Simulation summary

DFT (PBE) run on NaLiTaNbO6 (space group R3), neutral lithium vacancy, 40-atom supercell, elemental reference states (remark: doubtful: it includes the strain energy of another functional's geometry) finished: defect formation energy = 5.45 eV
DFT (PBE) run on Mg3Si2GeN6 (space group P31m) finished: highest Γ-point phonon frequency of the simulation cell = 997.3 1/cm, MgGeN2–MgSiN2 mixing energy (P3m1 endmembers as reference) = -8.674 meV atom⁻¹
DFT (PBEsol) run on zinc-blende gallium bismuthide, indium replacing gallium, site fraction 1/16 finished: near-Fermi-level density of states (DOS, window half-width ≈ 0.4 eV) = 0.114 states/eV per atom
WC run on CdGeBi2 (space group P-4m2), tin replacing bismuth, 25% Sn-doped finished: near-Fermi-level density of states (DOS, window half-width ≈ 0.4 eV) = 0.436 states/eV per atom